DFT results

Formula  System  Theory  Remark  Sc dopant segregation energy from the center of the film (negative favors segregation) [eV per Sc]
slab model of the tetragonal Hf0.5Zr0.5O2 (101) surface (P42/nmc, free-standing, 6 cation layers)  Miller indices for a 3.6 × 3.6 × 5.2 Å cell, alternating Hf and Zr planes, unpassivated, 2 Sc_Hf + 1 V_O per 45 Å² cell, dopants in the surface cation layer  PBEsol on r2SCAN+rVV10 geometries  the same calculation in r2SCAN+rVV10 missed its lab check; the doped film is only metastable; the doped film is only metastable with the dopants in the middle; includes a rearrangement of a face with the dopants in the middle  -0.476
I41/amd TiO2 (anatase) as a freestanding (101) slab 6 cation layers thick  unpassivated slab, 2×1 in-plane supercell, 2 Sc in place of Ti and 1 missing O per 39 Å², dopants in the second cation plane  LDA on r2SCAN+rVV10 geometries  the same calculation in r2SCAN+rVV10 missed its lab check  -0.007